Calculated properties

Q: What does DFT (PBEsol) give for delta-Ni5Ga3 (r2SCAN-relaxed structure, c < a < b)?
A: The G/A (ballistic) across (001) is 0.592 ×10¹⁵ S/m², the G/A (ballistic) across (100) is 0.642 ×10¹⁵ S/m², the G/A (ballistic) across (010) is 0.498 ×10¹⁵ S/m², the G/A (ballistic) across (110) is 0.574 ×10¹⁵ S/m², the G/A (ballistic) across (101) is 0.597 ×10¹⁵ S/m² and the G/A (ballistic) across (011) is 0.585 ×10¹⁵ S/m².

Q: What does DFT (PBEsol) give for RhGa3 (space group Cmcm, No. 63) (geometry optimized at the r²SCAN level, axis convention a < c < b)?
A: The G/A (ballistic) across (111) is 0.427 ×10¹⁵ S/m².

Q: What does r2SCAN meta-GGA give for SrGaGe (space group P6_3/mmc, No. 194) (at the r2SCAN equilibrium geometry)?
A: The G/A (ballistic) across (0001) is 0.314 ×10¹⁵ S/m², the G/A (ballistic) across (10-10) is 0.224 ×10¹⁵ S/m², the G/A (ballistic) across (11-20) is 0.223 ×10¹⁵ S/m² and the G/A (ballistic) across (10-11) is 0.231 ×10¹⁵ S/m².

Q: What does LAK give for LuPt2Si (space group Pnma, No. 62) (r2SCAN-relaxed structure, c < b < a)?
A: The G/A (ballistic) across (001) is 0.397 ×10¹⁵ S/m², the G/A (ballistic) across (100) is 0.249 ×10¹⁵ S/m², the G/A (ballistic) across (010) is 0.392 ×10¹⁵ S/m², the G/A (ballistic) across (110) is 0.316 ×10¹⁵ S/m², the G/A (ballistic) across (101) is 0.347 ×10¹⁵ S/m² and the G/A (ballistic) across (011) is 0.364 ×10¹⁵ S/m².